{"compound": "C24H12B2N4S4", "space_group": "P-1", "method": "r2SCAN+rVV10", "ΔE(VB1–VB2) [eV]": 0.19}
{"compound": "Ra2Pu2O7", "space_group": "#74", "method": "r2SCAN+U", "NN Pu–O separation [Å]": 2.02, "NN Ra–O separation [Å]": 2.64}